PBEsol on r2SCAN geometries gives the model's 26 Al atoms bonded to five O in the amorphous Al2O3 in a stack of Ru(0001)/amorphous Al₂O₃/Ru(0001) stack (remark: atoms' shifts narrowly missed their lab check; one small model of the interface; the stack has a lower, rebuilt form; the shift's zero is unsure by a few tenths of an eV; the frozen core made Al's shifts 12% off in test molecules) an average initial-state Al 2p core-level shift relative to the mean line in amorphous Al₂O₃ 3 to 5.5 Å from the metal of 0.04 eV, a minimum initial-state contribution to the Al 2p binding-energy shift, measured from the mean line 3 to 5.5 Å into the amorphous Al₂O₃ from the metal of -0.51 eV and a highest Al 2p binding energy shift in the initial-state approximation, relative to the average binding energy in amorphous Al₂O₃ at 3–5.5 Å from the metal of 0.68 eV.